DFT results

biaxially strained H-passivated Si(001)-2×1 (ε = −1.5%), neutral Sb atom on Si's site, slab area 2.29 nm² per cell
functional: r2SCAN+rVV10
Hirshfeld charge of the Sb atom (in the second atomic layer): 0.12 e
Hirshfeld charge of the Sb atom (in the top atomic layer, without that site's H): 0.06 e